{"formula": "isolated neutral Be–Al diatomic system", "case": "unrestricted formalism, lowest electronic state obtained", "xc": "scalar-relativistic r²SCAN", "expectation value of S² (0.05 Å apart)": 0.76, "expectation value of S² (0.07 Å apart)": 0.76, "expectation value of S² (0.1 Å apart)": 0.76, "expectation value of S² (0.125 Å apart)": 0.76, "expectation value of S² (0.15 Å apart)": 0.76, "expectation value of S² (0.2 Å apart)": 0.76}
{"formula": "Al2NiSc intermetallic", "sg": "Cmcm, #63", "xc": "DFT (r2SCAN)", "remark": "not checked against measurements", "electron-phonon coupling constant λ": 0.252, "transport electron-phonon coupling constant λ_tr (along a)": 0.252, "transport electron-phonon coupling constant λ_tr (along b)": 0.324, "transport electron-phonon coupling constant λ_tr (along c)": 0.227, "logarithmic average phonon energy ω_log [meV]": 23.0}
{"formula": "elementary step Al(CH3)Br* + * → AlBr* + CH3* on Al-terminated Al3Ta(110)", "xc": "harmonic transition-state theory on r²SCAN+rVV10//rev-vdW-DF2", "remark": "the same calculation in rev-vdW-DF2 missed its lab check on barriers; the surface itself rearranges; the saddle has no imaginary mode on a rigid slab", "log10 of the backward rate constant in s⁻¹ (300 °C, per site at unit coverages)": 13.0}
{"formula": "initially bare Si(100), with buckled dimers (p(2×2)), then modified (added Br: 6.8 per nm²)", "case": "recoil ejection of Br from the surface, kick along the outward normal to the Br atom, which has 1 Br-Si bond to the surface and is outermost, 1.18 nm² cell at 0 K", "xc": "r²SCAN+rVV10 on r²SCAN geometries", "remark": "the same calculation in r2SCAN missed its lab check on differences between elements' cohesive energies", "frozen-atom removal energy (to take neutral Br far away with every atom frozen) [eV]": 3.69}
{"formula": "SiH4 on unpassivated AlN(10-10)", "case": "coverage 1.08 per nm², reacted: split into SiH3 (on N) and H (on Al), 1 Si-H bond opened", "xc": "r²SCAN+rVV10", "remark": "not checked against measurements; other products may be lower", "reactive adsorption energy from the gas (negative if exothermic) [eV]": -2.58}
{"formula": "AuAl intermetallic", "sg": "P21/m, #11", "case": "substitutional Al on the Au sublattice paired with a single Au vacancy, β = 92°", "xc": "DFT (r2SCAN)", "remark": "not checked against measurements; a lower path may exist", "migration volume (along b) [Å³]": 1.8, "Vineyard attempt frequency (along b) [THz]": 3.1, "magnitude of the saddle's imaginary frequency (along b) [THz]": 1.1}
{"formula": "clean W(110) surface", "case": "(1,3-cyclohexadiene)(p-cymene)ruthenium adsorbed, 1.13 nm² of surface per supercell", "xc": "RPBE//r²SCAN+rVV10", "remark": "not checked against measurements; crowded by its periodic images; the adsorbed molecule has a nearly broken bond", "molecular adsorption energy (negative if bound) [eV]": -0.54}
{"formula": "clean Ru(0001) surface", "case": "reaction Hf(MeCp)2Me(OMe) → Hf(MeCp)2(OMe)* + Me* (Hf(MeCp)2Me(OMe) = methoxo(methyl)bis(methylcyclopentadienyl)hafnium) at a full inhibitor layer of 3-hexyne (bound by hexyne → C6H9* + ½ H2; 3.2 per nm²), lateral cell area 1.57 nm², under 10 Pa of gas", "xc": "transition-state theory on r²SCAN+rVV10", "remark": "not checked against measurements; an unconfirmed saddle; with estimated vibrations", "log10 of the prefactor of the reaction from the adsorbed state in s⁻¹ (250 °C)": 10.4, "log10 of the rate constant of the reaction from the adsorbed state in s⁻¹ (250 °C)": -11.8}
{"formula": "cleavage of the Si–C bond by aqueous OH⁻ in the Si(NH2)3-CH2SiH3 cluster model of SiCN", "case": "extra explicit waters: 3, etchant: 1 M, mechanism: associative", "xc": "ωB97M-V/SMD//B3LYP-D4", "remark": "this method missed its lab check", "Gibbs energy barrier at 25 °C (largest rise from the reactants or any minimum reached first) [kJ/mol]": 104.7, "log10 of the Eyring rate per bond in s⁻¹ (25 °C, 1 mol/L of etchant)": -5.6, "log10 of the second-order Eyring rate constant per bond in L mol⁻¹ s⁻¹ (25 °C, dilute limit)": -5.6}
{"formula": "an extra H atom in amorphous TiSi", "case": "mean over cells, at the highest saddle of the easiest endless path", "xc": "DFT (r2SCAN)", "remark": "a learned potential made the glass", "distance from H to the nearest host atom [Å]": 1.71, "coordination number of H": 3}
{"formula": "bare NiSi(010), in the setting Pnma, whose b is the shortest axis", "case": "surface Si atom (bonded to 4 Ni and Si, and to N of the adsorbate; 0.1 Å above the adsorbate-free surface's top heavy atom) beside intact adsorbed SiH(NMe2)3, coverage 0.89 per nm²", "xc": "r²SCAN on r²SCAN+rVV10 geometries", "remark": "the thin slab distorts; the surface is metastable, as it has a lower form; at best metastable, as a reacted form is lower", "Bader charge of Si (ground state) [e]": 0.80, "Bader charge of Si (with the core hole, counting its charge) [e]": 0.08}
{"formula": "Rh substituted at the Zr position in non-crystalline Ru50Zr50", "case": "sample mean, one value per site", "xc": "RPBE on r²SCAN geometries", "remark": "not checked against measurements; a learned potential made the glass; only 1 site gave a value", "substitution energy (against bulk Rh and bulk Zr) [eV]": 1.10}
{"formula": "dissociative electron ionisation of isolated C3F6 to CF3CCF2⁺ + F + 2e⁻ (cation rearranged)", "case": "parent molecule: hexafluoropropene", "xc": "PBE0-D3(BJ)//ωB97X-D3(BJ)", "thermochemical threshold energy at 0 K [eV]": 12.63}
{"formula": "Nb2O5 glass", "case": "one He atom", "xc": "r²SCAN on r²SCAN+rVV10 geometries", "remark": "not checked against measurements; a learned potential made the glass", "solution energy at the lowest site (from the free gas, negative if bound, median over 5 cells) [eV]": 0.02}
{"formula": "a-Al2O3 surface, F surface density 7.2 nm⁻²", "case": "reaction AlBr2* + F* + SiBr4(g) → AlBr3* + SiFBr3(g) at a top Al atom (originally bonded to 2 O and 2 F), periodic surface cell, 1.11 nm² in area", "xc": "ωB97M-V//r²SCAN+rVV10", "remark": "not checked against measurements; a state may be metastable; one patch of a glass that a learned potential made; the surface is metastable, as it has a lower form", "reaction energy of the ligand's uptake [eV]": 0.96}
{"formula": "bare TiN(100) surface", "case": "reaction Ru(EtCp)2 → C14H17Ru* + H* (by C-H scission, on the surface's metal atoms; Ru(EtCp)2 = bis(ethylcyclopentadienyl)ruthenium) at a full inhibitor layer of trimethoxy(propyl)silane (bound by Si(nPr)(OMe)3 → SiC5H13O2* + CH3O*; 1.7 per nm²), lateral cell area 1.78 nm², under 10 Pa of gas", "xc": "transition-state theory on rev-vdW-DF2//r²SCAN+rVV10", "remark": "not checked against measurements; from a constrained structure, not a true saddle; other bonds change too; with estimated vibrations", "log10 of the reverse rate constant in s⁻¹ (250 °C)": 12.9, "log10 of the reaction probability per collision (250 °C)": -21.0}
{"formula": "[ScF4(H2O)2]⁻ anion in water", "case": "oct., spin mult. 1", "xc": "ωB97M-V/SMD//B3LYP-D4 with 12 explicit outer waters", "total intrinsic atomic orbital charge on the outer waters [e]": -0.03}
{"formula": "Ca-Zr co-doped wurtzite GaN with 8.33% Ca and 8.33% Zr on the cation sites", "case": "fully relaxed, single Ga40Ca4Zr4N48 SQS", "xc": "r²SCAN+rVV10", "mean Born effective charge of N (perpendicular to c) [e]": -2.73, "mean Born effective charge of N (along c) [e]": -2.89}
{"formula": "V_O + N near the interface of a-HfO2 on a-In3GaZn2O8", "case": "depth in a-In3GaZn2O8 = 0.5 Å, relative to interface 2", "xc": "TASK", "remark": "one site in one model; a metastable level in HSE06; the glass itself may hold the carrier; includes a wider rearrangement of the stack; the same calculation in HSE06 missed its lab check", "transition level above valence band of amorphous In3GaZn2O8 (0/-1) [eV]": 1.27}
{"formula": "reactant-side complex (gas-phase ligand exchange, GaF3 + AlH(CH3)2 → GaHF2 + Al(CH3)2F)", "case": "in the singlet electronic state", "xc": "PW6B95-D3(BJ)//ωB97X-D3(BJ)", "remark": "not checked against measurements", "enthalpy at 298 K relative to the separated reactants [kJ/mol]": -191.6}
{"formula": "ZnF2 (110)", "case": "reaction Zn* + 2 F* + Hacac(g) → Zn vacancy + ZnF(acac)(g) + HF(g) at a top Zn atom (originally bonded to 5 F), periodic surface cell, 1.65 nm² in area", "xc": "RPBE//r²SCAN+rVV10", "remark": "r2SCAN+rVV10 missed its lab check on which materials etch", "overall reaction energy per atom removed [eV]": 1.56}
{"formula": "bare (-111) surface of monoclinic HfO2", "case": "surface Hf atom (bonded to 6 O, and to Cl of the adsorbate; 1.4 Å below the adsorbate-free surface's top heavy atom; one of 3 alike) beside intact adsorbed TiCl4, surface concentration Γ = 0.76 nm⁻²", "xc": "r²SCAN+rVV10", "shortest bond length Hf-O [Å]": 2.03, "longest bond length Hf-O [Å]": 2.17, "bond length Hf-Cl (to the adsorbate) [Å]": 2.77}
{"formula": "O vacancy near the amorphous SiO2/β-Ga2O3(-201) interface", "case": "1.0 Å into the β-Ga2O3 from interface 1, total charge 0, reaction: the O vacancy + H2 → 2 H on its cations", "xc": "hybrid DFT (HSE06)", "remark": "one path at one site in one model; a lower spin state wasn't relaxed; not checked against measurements", "energy of the initial state relative to the neutral site alone and H2 in the gas [eV]": 2.53, "energy of the final state relative to the neutral site alone and H2 in the gas [eV]": -1.27}
{"formula": "titanium silicide Ti5Si3", "sg": "P63/mcm, #193", "case": "diffusion of interstitial platinum", "xc": "DFT (r2SCAN)", "magnetic moment of Pt (at the transition state) [μB]": 0.0, "relaxation volume (at the transition state) [Å³]": 19.3, "shortest Pt-Ti distance (at the transition state) [Å]": 2.36, "shortest Pt-Si distance (at the transition state) [Å]": 2.70}
{"formula": "CO substituting for N in freestanding monolayer h-BN", "xc": "dielectric-dependent range-separated hybrid r²SCAN", "remark": "such values missed their lab check", "transition level above valence band (+1/0) [eV]": 1.24, "transition level relative to the vacuum level (+1/0) [eV]": -6.61, "transition level above valence band (0/-1) [eV]": 4.53, "transition level relative to the vacuum level (0/-1) [eV]": -3.32}
{"formula": "polar orthorhombic (Pca21) HfO2 with Ti on 6.25% of the cation sites", "case": "(111) film at +2% biaxial strain, one quasi-random Hf30Ti2O64 cell", "xc": "HSE06 on r²SCAN+rVV10 geometries", "remark": "not checked against measurements", "calculated band gap (counting any defect levels) [eV]": 4.66}
{"formula": "short-circuited thin-film capacitor of (001)-oriented P4mm BaTiO3 contacted by the IrO2 planes of two SrIrO3(001) electrodes", "case": "17 cation-containing layers, BaO facing the electrodes, cubic SrIrO3 perovskite strained into registry with the film, atomically abrupt, monodomain", "xc": "PBEsol on r²SCAN+rVV10 geometries", "remark": "the same calculation in HSE06 missed its lab check; a band edge is near the Fermi level in r2SCAN+rVV10, so carriers may spill into the film", "electron barrier (interface that the polarization points away from) [eV]": 0.67, "electron barrier (interface that the polarization points toward) [eV]": -0.03, "hole barrier (interface that the polarization points away from) [eV]": 1.13, "hole barrier (interface that the polarization points toward) [eV]": 1.83}
{"formula": "gas-phase reaction BF3(NH2Me) → BF3 + MeNH2", "xc": "a collision-limit estimate on r²SCAN-D4//PBE0-D3(BJ)", "remark": "not checked against measurements", "log10 of an upper bound on the high-pressure rate constant in s⁻¹ (200 °C)": 6.2, "log10 of an upper bound on the high-pressure rate constant in s⁻¹ (300 °C)": 8.3, "log10 of an upper bound on the high-pressure rate constant in s⁻¹ (400 °C)": 9.7}
{"formula": "gas-phase reaction CoCp(CO) + SiH3OH → CoH(OSiH3)Cp(CO)", "case": "second reactant: a molecular model of a lone silanol, in its smallest model; surface modeled: silica", "xc": "PW6B95-D3(BJ)//ωB97X-D3(BJ)", "remark": "not checked against measurements", "activation enthalpy at 298 K (from separated reactants, singlet path) [kJ/mol]": 99.4}
{"formula": "gas-phase reaction BHI2 → BI2 + H", "xc": "a collision-limit estimate on CCSD(T)//PBE0-D3(BJ) with Lindemann falloff", "remark": "not checked against measurements", "log10 of an upper bound on the rate constant in s⁻¹ (300 °C, in 100 Pa of N2)": -25.4}
{"formula": "low-density a-InGaZnO4 model with ρ = 4.75 g·cm⁻³", "case": "Zn atom (bonded to 4 O; 3.23 Å from the defect) at an O vacancy holding one H (charge +1; as H on metal; the missing O was bonded to 2 In and 1 Ga; nearest metals Ga at 1.8 Å, In at 2.3 Å, In at 2.4 Å, Ga at 3.3 Å and Zn at 3.4 Å)", "xc": "DFT (r2SCAN)", "remark": "not checked against measurements; a learned potential made the glass; without the cell's charged background, about 0.2 eV higher per unit of positive charge; with the core hole its sign may differ", "initial-state Zn 1s binding-energy shift (relative to its element's mean in the defect-free film) [eV]": -0.17, "initial-state Zn 1s binding-energy shift (relative to the same atom without the defect) [eV]": 0.06}
{"formula": "isolated neutral Kr–Pb diatomic system", "case": "energies in the center-of-mass system, collision at zero impact parameter, lowest state found", "xc": "scalar-relativistic PBE0", "remark": "not checked against measurements", "distance of closest approach (at 300 eV) [Å]": 0.976, "distance of closest approach (at 1000 eV) [Å]": 0.722, "distance of closest approach (at 3000 eV) [Å]": 0.524}